reaction Ti(CH3)2Cp2(g) + 18 SiH2Cl2(g) → TiSi2(s) + 16 SiCl2(g) + 12 CH4(g) + 4 HCl(g) by CCSD(T) with measured sublimation enthalpies and rev-vdW-DF2's formation energy of the solid -> enthalpy of reaction at 298 K 15.81 eV